Calculated properties

According to DFT (r2SCAN), orthorhombic Au2GeS3 (space group No. 44) has a reflectance R at λ = 589 nm of 27.35 %, an index of refraction n for 589 nm light of 2.766, an imaginary refractive index (589 nm) of 1.023, an index of refraction n for 193 nm light of 2.240 and an imaginary refractive index (193 nm) of 1.484. At the v2-sregTM level, tetragonal AgNi intermetallic (space group No. 123) shows a reflectance R at λ = 589 nm of 54.51 %, an index of refraction n for 589 nm light of 2.338, an imaginary refractive index (589 nm) of 3.069, an index of refraction n for 193 nm light of 1.202 and an imaginary refractive index (193 nm) of 1.398. At the DFT-PBEsol level, Cu4Al (space group P213) (+3% biaxial strain in the (001) plane) shows a reflectance R at λ = 589 nm of 66.64 %, an index of refraction n for 589 nm light of 2.412, an index of refraction n for 193 nm light of 1.153 and an imaginary refractive index (193 nm) of 1.745. According to DFT-PBEsol, monoclinic V2Ni7 intermetallic (space group No. 12) (on the lattice of Ta2Ni7) has a reflectance R at λ = 589 nm of 70.59 %, an index of refraction n for 589 nm light of 2.955, an imaginary refractive index (589 nm) of 4.954, an index of refraction n for 193 nm light of 0.954 and an imaginary refractive index (193 nm) of 2.129.